When K interstitial at the 90° Shockley partial dislocation in Si (Fd-3m, cubic) (Burgers vector 1/6⟨112⟩, line along ⟨110⟩, glide plane (111), core structure: glide set, with the single-period reconstruction, one defect per 15.4 Å of line) is calculated with r²SCAN, the distance between K and its closest neighboring atom at the core, charge +1 is 2.76 Å, the q_Löwdin(K) at the dislocation core, defect charge q = +1 is 0.83 e, the distance of the lowest-energy site from the dislocation core centre, charge state +1 is 3.3 Å and the Voronoi excess volume, before segregation, of its most favourable core site at charge +1 is 1.2 %.